Simulation summary

compound & symmetry & measured & functional & remark & result \\
\hline
NbIrCo & P6$_3$/mmc, #194 & - & SevenNet-0 (machine-learned potential) & - & elastic stiffness c11 212.8 GPa; elastic stiffness c12 255.4 GPa; elastic stiffness c13 171.2 GPa; elastic stiffness c33 321.7 GPa; elastic stiffness c44 10.91 GPa \\
Fe4Al3 & I4/mmm & - & MEAM (force field) & - & elastic stiffness c11 132.3 GPa; elastic stiffness c12 155.1 GPa; elastic stiffness c13 99.71 GPa; elastic stiffness c33 172.2 GPa; elastic stiffness c44 66.79 GPa \\
RbMnBr3 & P63/mmc & ordered moment 3.6 μB (CsNiCl3 type, for Mn, extrapolated to 0 K, neutron diffraction) & HSE & not the ground state & elastic stiffness c11 23.65 GPa; elastic stiffness c12 8.60 GPa; elastic stiffness c13 4.59 GPa; elastic stiffness c33 37.26 GPa; elastic stiffness c44 -2.55 GPa; maximum site-projected spin moment 4.652 μB \\
HfRhCuZn & F$\bar{4}$3m, #216 & - & MACE-MPA-0 (machine-learned potential) & - & elastic stiffness c11 141.1 GPa; elastic stiffness c12 145.4 GPa; elastic stiffness c44 56.06 GPa \\
LaAg$_3$Sb$_2$ & P$\bar{3}$m1, #164 & - & GGA-PBEsol & - & elastic stiffness c11 153.6 GPa; elastic stiffness c12 63.72 GPa; elastic stiffness c13 46.93 GPa; elastic stiffness c33 102.1 GPa; elastic stiffness c44 11.71 GPa \\
CsLi5Bi2 & P3m1 & - & DFT-LDA & - & elastic stiffness c11 50.29 GPa; elastic stiffness c12 11.68 GPa; elastic stiffness c13 3.40 GPa; elastic stiffness c33 36.31 GPa; elastic stiffness c44 -0.06 GPa; highest Γ-point phonon frequency of the simulation cell 452.7 cm-1 \\
LaAlS3 & R-3c & - & HSE & doubtful: the cell is unstable against strain in DFT & elastic stiffness c11 105.5 GPa; elastic stiffness c12 120.8 GPa; elastic stiffness c13 54.51 GPa; elastic stiffness c33 130.6 GPa; elastic stiffness c44 -36.72 GPa \\
MgIrP & P$\bar{6}$2m, #189 & - & SevenNet-l3i5 (machine-learned potential) & doubtful: it relaxed to a cell whose proportions differ from the given one's by over 8% & elastic stiffness c11 255.4 GPa; elastic stiffness c12 135.0 GPa; elastic stiffness c13 122.2 GPa; elastic stiffness c33 185.0 GPa; elastic stiffness c44 -40.33 GPa \\